Relaxed structures from a DFT study of Ru(CH3C(O)CHC(CH2)O) adsorbed on Al/Ru-terminated RuAl(110)

They can include metastable forms and reference structures, such as a clean host or a free molecule. Learned potentials proposed many of the starting structures, and made any amorphous part.

A slab (Al32C5H6O2Ru33), relaxed in rev-vdW-DF2 with the first 32 atoms held:
78
Lattice="10.3674 0 0 -3.4558 9.7744 0 0 0 25" pbc="T T F"
Ru 0.864 1.222 6
Al 3.456 1.222 6
Ru 6.048 1.222 6
Al 8.639 1.222 6
Al 0 3.665 6
Ru 2.592 3.665 6
Al 5.184 3.665 6
Ru 7.776 3.665 6
Ru -0.864 6.109 6
Al 1.728 6.109 6
Ru 4.32 6.109 6
Al 6.912 6.109 6
Al -1.728 8.553 6
Ru 0.864 8.553 6
Al 3.456 8.553 6
Ru 6.048 8.553 6
Al 0 0 8.116
Ru 2.592 0 8.116
Al 5.184 0 8.116
Ru 7.776 0 8.116
Ru -0.864 2.444 8.116
Al 1.728 2.444 8.116
Ru 4.32 2.444 8.116
Al 6.912 2.444 8.116
Al -1.728 4.887 8.116
Ru 0.864 4.887 8.116
Al 3.456 4.887 8.116
Ru 6.048 4.887 8.116
Ru -2.592 7.331 8.116
Al 0 7.331 8.116
Ru 2.592 7.331 8.116
Al 5.184 7.331 8.116
Al -0.023 3.619 10.138
Al 3.491 8.595 10.149
Ru 0.878 1.212 10.21
Al 3.438 1.215 10.234
Ru 6.027 1.244 10.21
Al 8.629 1.219 10.213
Ru 2.604 3.684 10.244
Al 5.195 3.682 10.206
Ru 7.767 3.681 10.242
Al 1.713 6.124 10.171
Ru 4.292 6.105 10.222
Al 6.893 6.101 10.241
Ru 6.075 8.542 10.204
Al -1.717 8.572 10.246
Ru 0.886 8.562 10.233
Ru -0.889 6.076 10.313
Al -0.094 7.424 12.23
Al 5.161 0.036 12.346
Al 10.329 0.025 12.304
Ru -0.808 2.445 12.267
Al 1.774 2.424 12.342
Al 6.962 2.421 12.348
Ru 4.355 2.465 12.281
Ru 0.882 4.816 12.261
Ru 6.008 4.874 12.336
Al 5.161 7.331 12.283
Ru 2.624 7.385 12.296
Ru 4.294 9.746 12.292
Al 3.467 4.901 12.418
Ru 7.684 7.378 12.437
Ru 2.582 0.042 12.494
Al -1.714 4.846 12.514
Ru 1.302 6.385 13.964
O -1.651 5.312 14.295
H 6.006 4.931 14.383
C 7.771 6.271 14.464
C -2.269 7.654 14.608
C -0.935 8.257 14.749
C -0.791 9.678 14.738
H 1.78 0.48 15.028
C 6.471 5.75 15.02
H 7.296 8.292 14.993
O 0.113 7.5 15.056
H 3.6 0.278 15.159
H 5.719 6.531 15.187
H 6.68 5.223 15.969

A slab (Al32C5H6O2Ru33), relaxed in rev-vdW-DF2 with the first 32 atoms held:
78
Lattice="10.3674 0 0 -3.4558 9.7744 0 0 0 25" pbc="T T F"
Ru 0.864 1.222 6
Al 3.456 1.222 6
Ru 6.048 1.222 6
Al 8.639 1.222 6
Al 0 3.665 6
Ru 2.592 3.665 6
Al 5.184 3.665 6
Ru 7.776 3.665 6
Ru -0.864 6.109 6
Al 1.728 6.109 6
Ru 4.32 6.109 6
Al 6.912 6.109 6
Al -1.728 8.553 6
Ru 0.864 8.553 6
Al 3.456 8.553 6
Ru 6.048 8.553 6
Al 0 0 8.116
Ru 2.592 0 8.116
Al 5.184 0 8.116
Ru 7.776 0 8.116
Ru -0.864 2.444 8.116
Al 1.728 2.444 8.116
Ru 4.32 2.444 8.116
Al 6.912 2.444 8.116
Al -1.728 4.887 8.116
Ru 0.864 4.887 8.116
Al 3.456 4.887 8.116
Ru 6.048 4.887 8.116
Ru -2.592 7.331 8.116
Al 0 7.331 8.116
Ru 2.592 7.331 8.116
Al 5.184 7.331 8.116
Al 0.033 3.691 10.129
Ru 0.848 1.206 10.238
Al 3.45 1.229 10.226
Ru 6.041 1.208 10.215
Al 8.622 1.201 10.204
Ru 2.599 3.654 10.197
Al 5.167 3.667 10.223
Ru 7.797 3.673 10.241
Al 1.729 6.124 10.214
Ru 4.329 6.104 10.203
Al -1.73 8.542 10.209
Al 3.459 8.541 10.189
Ru 0.863 8.566 10.194
Ru -0.882 6.112 10.256
Al 6.891 6.102 10.277
Ru 6.066 8.562 10.259
Al 6.812 2.488 12.197
Al 1.787 2.362 12.339
Ru -0.769 2.479 12.275
Ru 0.88 4.793 12.251
Al 8.628 4.849 12.348
Al 3.374 4.963 12.28
Al 0.056 7.296 12.323
Ru 2.589 7.399 12.301
Al 5.141 7.364 12.305
Ru -0.849 9.703 12.282
Ru 7.761 0.022 12.4
Al 5.158 0.058 12.351
Ru 4.289 2.516 12.394
Ru 7.708 7.297 12.428
Al 6.923 9.737 12.423
Ru 5.907 4.894 12.581
O -1.583 5.979 13.886
Ru 8.256 1.796 14.027
C 5.063 3.709 14.28
H 4.924 2.585 14.377
C 7.663 6.491 14.472
C 6.429 4.162 14.561
C 6.482 5.625 14.564
H 4.275 4.255 14.81
O 7.436 3.344 14.922
H 5.633 6.121 15.051
H -1.645 8.191 15.267
C -2.447 7.5 15.559
H 7.011 8.078 15.776
H -2.145 6.971 16.482

A slab (Al32C5H6O2Ru33), relaxed in rev-vdW-DF2 with the first 32 atoms held:
78
Lattice="10.3674 0 0 -3.4558 9.7744 0 0 0 25" pbc="T T F"
Ru 0.864 1.222 6
Al 3.456 1.222 6
Ru 6.048 1.222 6
Al 8.639 1.222 6
Al 0 3.665 6
Ru 2.592 3.665 6
Al 5.184 3.665 6
Ru 7.776 3.665 6
Ru -0.864 6.109 6
Al 1.728 6.109 6
Ru 4.32 6.109 6
Al 6.912 6.109 6
Al -1.728 8.553 6
Ru 0.864 8.553 6
Al 3.456 8.553 6
Ru 6.048 8.553 6
Al 0 0 8.116
Ru 2.592 0 8.116
Al 5.184 0 8.116
Ru 7.776 0 8.116
Ru -0.864 2.444 8.116
Al 1.728 2.444 8.116
Ru 4.32 2.444 8.116
Al 6.912 2.444 8.116
Al -1.728 4.887 8.116
Ru 0.864 4.887 8.116
Al 3.456 4.887 8.116
Ru 6.048 4.887 8.116
Ru -2.592 7.331 8.116
Al 0 7.331 8.116
Ru 2.592 7.331 8.116
Al 5.184 7.331 8.116
Al -0.006 3.662 10.141
Al 5.21 3.718 10.126
Ru 0.887 1.231 10.238
Al 3.462 1.193 10.175
Ru 2.591 3.634 10.246
Ru 7.787 3.657 10.249
Ru -0.859 6.098 10.21
Al 1.727 6.097 10.215
Ru 4.305 6.117 10.205
Al 6.912 6.125 10.221
Al -1.76 8.522 10.15
Ru 0.844 8.542 10.239
Al 3.457 8.555 10.231
Ru 6.03 8.574 10.204
Al 8.65 1.236 10.303
Ru 6.058 1.26 10.316
Ru 4.333 2.504 12.249
Al 0.005 0.039 12.3
Ru 0.759 4.763 12.267
Ru 5.932 4.896 12.266
Al 8.518 4.971 12.333
Al 0.054 7.239 12.342
Ru 2.634 7.243 12.322
Al 5.238 7.324 12.332
Ru -2.561 7.408 12.305
Al 1.838 9.649 12.28
Ru -0.877 9.678 12.327
Al 1.777 2.367 12.444
Ru -0.753 2.532 12.443
Al 6.924 2.516 12.446
Al 3.349 4.86 12.366
Ru 4.373 9.704 12.439
Ru 3.899 1.002 13.974
O 6.851 2.378 14.29
C 7.861 1.52 14.466
C 9.213 2.06 14.524
H 2.347 7.347 14.643
C 7.585 0.133 14.748
H -0.413 1.383 14.965
H 9.234 3.056 14.987
H 4.993 9.305 15.045
C 2.876 9.358 15.16
O 5.22 0.238 15.258
C 2.801 7.902 15.51
H 3.782 7.456 15.714
H 2.114 7.744 16.352

A slab (Al32C5H6O2Ru33), relaxed in rev-vdW-DF2 with the first 32 atoms held:
78
Lattice="10.3674 0 0 -3.4558 9.7744 0 0 0 25" pbc="T T F"
Ru 0.864 1.222 6
Al 3.456 1.222 6
Ru 6.048 1.222 6
Al 8.639 1.222 6
Al 0 3.665 6
Ru 2.592 3.665 6
Al 5.184 3.665 6
Ru 7.776 3.665 6
Ru -0.864 6.109 6
Al 1.728 6.109 6
Ru 4.32 6.109 6
Al 6.912 6.109 6
Al -1.728 8.553 6
Ru 0.864 8.553 6
Al 3.456 8.553 6
Ru 6.048 8.553 6
Al 0 0 8.116
Ru 2.592 0 8.116
Al 5.184 0 8.116
Ru 7.776 0 8.116
Ru -0.864 2.444 8.116
Al 1.728 2.444 8.116
Ru 4.32 2.444 8.116
Al 6.912 2.444 8.116
Al -1.728 4.887 8.116
Ru 0.864 4.887 8.116
Al 3.456 4.887 8.116
Ru 6.048 4.887 8.116
Ru -2.592 7.331 8.116
Al 0 7.331 8.116
Ru 2.592 7.331 8.116
Al 5.184 7.331 8.116
Al 0.024 3.697 10.137
Ru 0.838 1.193 10.241
Al 8.607 1.23 10.175
Al 3.438 1.267 10.2
Ru 2.589 3.679 10.207
Al 5.168 3.692 10.22
Ru 7.806 3.708 10.238
Ru -0.878 6.103 10.234
Al 1.717 6.13 10.212
Ru 4.324 6.112 10.209
Al -1.757 8.51 10.206
Al 3.43 8.521 10.155
Ru 6.049 8.578 10.233
Ru 6.027 1.184 10.266
Al 6.896 6.114 10.261
Ru 0.833 8.583 10.272
Ru -0.699 2.4 12.241
Al 6.885 2.545 12.155
Ru -0.769 9.666 12.225
Al 1.818 2.362 12.316
Ru 4.279 2.5 12.299
Ru 0.885 4.813 12.266
Al 3.404 4.966 12.309
Al 5.136 7.329 12.283
Ru 2.543 7.442 12.295
Ru 4.351 9.722 12.317
Al -0.022 7.22 12.416
Ru 7.737 7.256 12.402
Al -3.366 9.687 12.436
Al -1.654 4.81 12.477
Ru 5.95 4.912 12.55
Al 5.24 0.137 12.654
O 5.222 1.556 14.034
Ru 8.2 1.585 13.96
O 8.375 4.368 14.301
C 6.705 6.136 14.26
C 7.083 4.735 14.431
H 7.595 6.852 14.359
C 6.036 3.764 14.513
C 6.31 2.278 14.589
H 5.865 6.509 14.856
H 5.092 4.055 14.993
H 7.812 1.175 15.852
C 6.793 1.733 15.915
H 6.12 0.955 16.3
H 6.967 2.522 16.657

A slab (Al32C5H6O2Ru33), relaxed in rev-vdW-DF2 with the first 32 atoms held:
78
Lattice="10.3674 0 0 -3.4558 9.7744 0 0 0 25" pbc="T T F"
Ru 0.864 1.222 6
Al 3.456 1.222 6
Ru 6.048 1.222 6
Al 8.639 1.222 6
Al 0 3.665 6
Ru 2.592 3.665 6
Al 5.184 3.665 6
Ru 7.776 3.665 6
Ru -0.864 6.109 6
Al 1.728 6.109 6
Ru 4.32 6.109 6
Al 6.912 6.109 6
Al -1.728 8.553 6
Ru 0.864 8.553 6
Al 3.456 8.553 6
Ru 6.048 8.553 6
Al 0 0 8.116
Ru 2.592 0 8.116
Al 5.184 0 8.116
Ru 7.776 0 8.116
Ru -0.864 2.444 8.116
Al 1.728 2.444 8.116
Ru 4.32 2.444 8.116
Al 6.912 2.444 8.116
Al -1.728 4.887 8.116
Ru 0.864 4.887 8.116
Al 3.456 4.887 8.116
Ru 6.048 4.887 8.116
Ru -2.592 7.331 8.116
Al 0 7.331 8.116
Ru 2.592 7.331 8.116
Al 5.184 7.331 8.116
Al 5.222 3.729 10.129
Al -1.754 8.512 10.139
Ru 0.874 1.223 10.235
Al 3.449 1.197 10.174
Ru 7.797 3.635 10.235
Al 0.01 3.67 10.194
Ru -0.86 6.099 10.207
Al 1.725 6.093 10.223
Ru 4.311 6.128 10.2
Al 6.921 6.098 10.217
Ru 6.04 8.543 10.197
Ru 0.847 8.552 10.243
Al 3.46 8.579 10.202
Al 8.621 1.194 10.265
Ru 6.031 1.267 10.33
Ru 2.607 3.636 10.251
Ru 4.311 2.538 12.247
Ru 0.811 4.844 12.31
Ru 5.975 4.901 12.275
Al 8.582 4.895 12.345
Al 0.074 7.275 12.349
Ru 2.67 7.339 12.271
Al 5.258 7.322 12.347
Ru -2.539 7.351 12.296
Ru -0.916 9.684 12.302
Al 1.8 9.7 12.338
Al 6.916 9.748 12.27
Ru -0.846 2.436 12.351
Al 1.698 2.415 12.432
Al 3.381 4.926 12.356
Al 6.897 2.524 12.493
Ru 4.392 9.712 12.534
Ru 3.718 1.08 13.968
C 8.971 1.111 14.115
H 9.38 2.208 14.212
O 6.812 2.156 14.314
C 7.563 1.078 14.523
H 9.642 0.471 14.706
C 3.63 9.705 15.234
H 1.596 7.46 15.427
O 4.775 0.472 15.49
H 4.38 8.954 15.487
C 2.327 9.439 15.673
C 1.993 8.096 16.247
H 2.871 7.591 16.668
H 1.205 8.181 17.007
